Computed values

When V_S^{0} in a sheet of ZrS2 (36-atom cell, S-rich) is calculated with PBEsol, the formation energy is 2.83 eV.

When V_Ti^{0} in HfTi2N3 (P-3m1) (24-atom cell, from the pure elements) is calculated with MACE-MPA-0 (machine-learned potential), the formation energy is 3.24 eV.

When V_Al^{0} (site 3 of 3) in ordered Ga0.25Al0.75As (P1) (32-atom cell, from the pure elements) is calculated with LDA (remark: doubtful: it includes the strain energy of another functional's geometry), the formation energy is 4.25 eV.

We ran PBE+D3(BJ) on Se_W^{0} in WVS2Se2 (P3m1) (24-atom cell, from the pure elements) and found that its formation energy is 5.39 eV.